Computed values

We ran r2SCAN+rVV10 on PtSe2O5 (C2/c) (at 600 K) and found that its cubic forces at classical thermal displacements percent of harmonic is 21, its four phonon percent of heat carrying phonons scattering is 19 and its tunnelling percent of conductivity is 14. We ran r²SCAN on half-Heusler ZrCoAs (at 600 K) and found that its cubic forces at classical thermal displacements percent of harmonic is 16, its four phonon percent of heat carrying phonons scattering is 14 and its tunnelling percent of conductivity is 1. When Co3 Cr1 Mg2 S8 (R-3m, #166) (at 600 K) is calculated with r²SCAN, the cubic forces at classical thermal displacements percent of harmonic is 21, the four phonon percent of heat carrying phonons scattering is 7 and the tunnelling percent of conductivity is 4. We ran r²SCAN on Cd1 F6 Sn1 (R-3, #148) (at 300 K) and found that its cubic forces at classical thermal displacements percent of harmonic is 21, its four phonon percent of heat carrying phonons scattering is 24 and its tunnelling percent of conductivity is 13. When O9 P2 Sn1 Sr2 (C2/c, #15) (at 300 K) is calculated with r²SCAN, the cubic forces at classical thermal displacements percent of harmonic is 14, the four phonon percent of heat carrying phonons scattering is 16 and the tunnelling percent of conductivity is 25. When MnIn2O4 (Fd-3m) (at 300 K) is calculated with r2SCAN+U, the cubic forces at classical thermal displacements percent of harmonic is 18, the four phonon percent of heat carrying phonons scattering is 5 and the tunnelling percent of conductivity is 2. We ran r²SCAN on ZnCr5S8 (I-4m2) (at 600 K) and found that its cubic forces at classical thermal displacements percent of harmonic is 23, its four phonon percent of heat carrying phonons scattering is 10 and its tunnelling percent of conductivity is 6. When In2 Li2 S6 Si1 (Cc, #9) (at 300 K) is calculated with r²SCAN, the cubic forces at classical thermal displacements percent of harmonic is 18, the four phonon percent of heat carrying phonons scattering is 10 and the tunnelling percent of conductivity is 8.